DFT results

At the PBEsol on HSE06 geometries level, C on B's site next to N on B's site in h-BN (P63/mmc) (at the measured lattice, charge 0, spin 1/2, about C1 symmetry, nucleus: N with 1 C at 1.28 Å and 1 B at 1.44 Å, 2.21 Å from the atom with the most spin) shows an isotropic ¹⁴N hyperfine coupling a of 36.3 MHz, an axial ¹⁴N hyperfine coupling b (A∥ = a + 2b) of 4.39 MHz, a quadrupole coupling eQVzz/h of ¹⁴N of -3.59 MHz and a net spin on the atom (in its Voronoi cell) of 0.086 electrons.
At the PBEsol on HSE06 geometries level, a pair made of interstitial Ga and Cd on the Ga site (Gaᵢ–Cd_{Ga}) in alpha-GaN (charge +1, spin 1/2, about Cs symmetry, nucleus: N with 4 Ga at 1.94 to 1.97 Å, 2.79 Å from the atom with the most spin) (remark: this charge is never the stable one) shows an isotropic ¹⁴N hyperfine coupling a of 26.1 MHz, an axial ¹⁴N hyperfine coupling b (A∥ = a + 2b) of 2.52 MHz, a quadrupole coupling eQVzz/h of ¹⁴N of 0.58 MHz and a net spin on the atom (in its Voronoi cell) of 0.059 electrons.
According to r²SCAN on HSE06 geometries, a pair made of Zr on the Al site and B on the Al site (Zr_{Al}–B_{Al}) in wurtzite AlN (charge 0, spin 1/2, about C1 symmetry, nucleus: N with 3 Al at 1.86 to 1.87 Å and 1 Zr at 2.11 Å, 2.11 Å from the atom with the most spin) (remark: in a test radical the isotropic part was over 25% off the all-electron value) has an isotropic ¹⁴N hyperfine coupling a of 0.34 MHz and an axial ¹⁴N hyperfine coupling b (A∥ = a + 2b) of 1.60 MHz.